| formula | case | method | remark | result |
|---|---|---|---|---|
| hydroxylated MgO(111) surface (13.1 bridging OH per nm²) after adsorption of 1.1 HF per nm² | lateral cell area of 0.92 nm² | r2SCAN+rVV10 | a rebuilt layer, which a real surface needn't reach | mean Bader charge before the modification, lifted surface O bonded to 1 H of the added atoms -1.43 e; average Bader charge after modification on lifted surface O bonded to 1 added H -1.22 e |
| α-quartz SiO2(0001) with 9.7 geminal silanols per nm², after adsorbing 1.4 HF per nm² | 1.44 nm² cell | r2SCAN+rVV10 | - | mean net atomic charge (Bader) before modification, surface Si that gains 1 added F neighbors 3.35 e; avg. Bader partial charge, surface Si carrying 1 added F, after modification 3.36 e; mean d(Si–O) of intact back bonds, pre-modification, surface Si receiving 1 added F 1.620 angstrom; avg. Si-O back bond length, modified surface, intact bonds, surface Si with 1 added F 1.609 angstrom |
| Si(100)-(2×1), with one OH and one H on each dimer, and every OH on the same side of the row, after replacing 2.5 OH per nm² by F | 1.18 nm² cell | r2SCAN+rVV10 | - | mean net atomic charge (Bader) before modification, surface Si that gains 1 added F neighbors 0.81 e; avg. Bader partial charge, surface Si carrying 1 added F, after modification 0.81 e; starting mean length of the surviving Si–Si back bonds at surface Si to which 1 added F will be bonded 2.379 angstrom; mean interatomic distance along intact Si–Si back bonds in the modified surface, for surface Si binding 1 added F 2.376 angstrom |
| initially clean (100) surface of TiN after 5.6 N per nm² have each been replaced by 3 Cl | lateral cell area of 0.71 nm² | r2SCAN+rVV10 | a rebuilt layer, which a real surface needn't reach | mean Bader charge before the modification, lifted surface Ti bonded to 5 Cl of the added atoms 1.84 e; average Bader charge after modification on lifted surface Ti bonded to 5 added Cl 1.84 e |
| HF/anatase-TiO₂(101) (coverage 1.7 nm⁻², clean starting surface) | lateral cell area of 1.16 nm² | r2SCAN+rVV10 | - | mean net atomic charge (Bader) before modification, surface Ti that gains 1 added F neighbors 2.29 e; avg. Bader partial charge, surface Ti carrying 1 added F, after modification 2.42 e; mean d(Ti–O) of intact back bonds, pre-modification, surface Ti receiving 1 added F 1.912 angstrom; avg. Ti-O back bond length, modified surface, intact bonds, surface Ti with 1 added F 1.979 angstrom |
| Ag(100) surface carrying 3.0 adsorbed chlorine atoms per nm², with no termination before adsorption | lateral cell area of 1.33 nm² | r2SCAN+rVV10 | - | mean net atomic charge (Bader) before modification, surface Ag that gains 1 added Cl neighbors -0.02 e; avg. Bader partial charge, surface Ag carrying 1 added Cl, after modification 0.13 e; starting mean length of the surviving Ag–Ag back bonds at surface Ag to which 1 added Cl will be bonded 2.870 angstrom; mean interatomic distance along intact Ag–Ag back bonds in the modified surface, for surface Ag binding 1 added Cl 2.880 angstrom |
| NiAl(110) surface carrying 8.7 adsorbed bromine atoms per nm², with no adsorbates beforehand | lateral cell area of 0.92 nm² | r2SCAN+rVV10 | - | mean net atomic charge (Bader) before modification, surface Al that gains 2 added Br neighbors 1.51 e; avg. Bader partial charge, surface Al carrying 2 added Br, after modification 1.97 e; mean d(Al–Ni) of intact back bonds, pre-modification, surface Al receiving 2 added Br 2.508 angstrom; avg. Al-Ni back bond length, modified surface, intact bonds, surface Al with 2 added Br 2.496 angstrom |
| initially clean (0001) facet of α-phase Al₂O₃ with HF adsorbed to a surface density of 0.7 × 10¹⁴ molecules/cm² | lateral cell area of 1.37 nm² | r2SCAN+rVV10 | - | mean net atomic charge (Bader) before modification, surface Al that gains 1 added F neighbors 2.55 e; avg. Bader partial charge, surface Al carrying 1 added F, after modification 2.59 e; mean d(Al–O) of intact back bonds, pre-modification, surface Al receiving 1 added F 1.687 angstrom; avg. Al-O back bond length, modified surface, intact bonds, surface Al with 1 added F 1.774 angstrom |
| initially bare Ru(0001), after adsorbing 11.9 S per nm² | 0.76 nm² cell | r2SCAN+rVV10 | a rebuilt layer, which a real surface needn't reach | mean Bader charge before the modification, lifted surface Ru bonded to 4 S of the added atoms -0.06 e; average Bader charge after modification on lifted surface Ru bonded to 4 added S 0.50 e; Ru–Ru distance prior to modification, averaged over the intact back bonds of a lifted surface Ru that ends up bound to 4 added S 2.697 angstrom; final (post-modification) average length of the surviving Ru–Ru back bonds of a lifted surface Ru that has gained 4 S from the added atoms 3.002 angstrom |
| Cu(110) surface carrying 8.4 adsorbed sulfur atoms per nm², with no termination before adsorption | lateral cell area of 0.72 nm² | r2SCAN+rVV10 | a rebuilt layer, which a real surface needn't reach | mean net atomic charge (Bader) before modification, surface Cu that gains 1 added S neighbors 0.00 e; avg. Bader partial charge, surface Cu carrying 1 added S, after modification 0.14 e; starting mean length of the surviving Cu–Cu back bonds at surface Cu to which 1 added S will be bonded 2.506 angstrom; mean interatomic distance along intact Cu–Cu back bonds in the modified surface, for surface Cu binding 1 added S 2.539 angstrom |
| 4.0 nm⁻² HF adsorbed on β-Si₃N₄(0001) with 6.0 nm⁻² NH₂ and 6.0 nm⁻² NH | lateral cell area of 1.50 nm² | r2SCAN+rVV10 | - | mean Bader charge before the modification, lifted surface N bonded to 1 H of the added atoms -1.57 e; average Bader charge after modification on lifted surface N bonded to 1 added H -1.11 e |
| clean p(2×2)-reconstructed Ge(100) surface with asymmetric (buckled) dimers after uptake of 6.3 HCl/nm² | lateral cell area of 1.28 nm² | r2SCAN+rVV10 | a rebuilt layer, which a real surface needn't reach | mean net atomic charge (Bader) before modification, surface Ge that gains 1 added Cl neighbors 0.06 e; avg. Bader partial charge, surface Ge carrying 1 added Cl, after modification 0.48 e; starting mean length of the surviving Ge–Ge back bonds at surface Ge to which 1 added Cl will be bonded 2.494 angstrom; mean interatomic distance along intact Ge–Ge back bonds in the modified surface, for surface Ge binding 1 added Cl 2.462 angstrom |
| initially bare Mo(100), after adsorbing 5.1 F per nm² | 0.79 nm² cell | r2SCAN+rVV10 | r2SCAN+rVV10's magnetism here may be an artefact | mean net atomic charge (Bader) before modification, surface Mo that gains 1 added F neighbors -0.10 e; avg. Bader partial charge, surface Mo carrying 1 added F, after modification 0.26 e; starting mean length of the surviving Mo–Mo back bonds at surface Mo to which 1 added F will be bonded 2.713 angstrom; mean interatomic distance along intact Mo–Mo back bonds in the modified surface, for surface Mo binding 1 added F 2.818 angstrom |
| TaN(100) slab (cubic polymorph), initially bare, with F surface coverage of 1.3 atoms per square nanometre | lateral cell area of 0.77 nm² | r2SCAN+rVV10 | the starting surface has a lower form | mean net atomic charge (Bader) before modification, surface Ta that gains 1 added F neighbors 1.90 e; avg. Bader partial charge, surface Ta carrying 1 added F, after modification 2.30 e; mean d(Ta–N) of intact back bonds, pre-modification, surface Ta receiving 1 added F 2.189 angstrom; avg. Ta-N back bond length, modified surface, intact bonds, surface Ta with 1 added F 2.226 angstrom |
| AlN(10-10), with one NH2 on each top Al and one H on each top N, after adsorbing 6.5 HF per nm² | lateral cell area of 0.93 nm² | r2SCAN+rVV10 | - | mean net atomic charge (Bader) before modification, surface N that gains 1 added H neighbors -1.55 e; avg. Bader partial charge, surface N carrying 1 added H, after modification -1.11 e |
| F-substituted m-HfO₂(1̄11), initially bare, with 0.8 O per nm² removed and 2 F added for each | lateral cell area of 1.31 nm² | r2SCAN+rVV10 | - | mean net atomic charge (Bader) before modification, surface Hf that gains 1 added F neighbors 2.69 e; avg. Bader partial charge, surface Hf carrying 1 added F, after modification 2.74 e; mean d(Hf–O) of intact back bonds, pre-modification, surface Hf receiving 1 added F 2.158 angstrom; avg. Hf-O back bond length, modified surface, intact bonds, surface Hf with 1 added F 2.141 angstrom |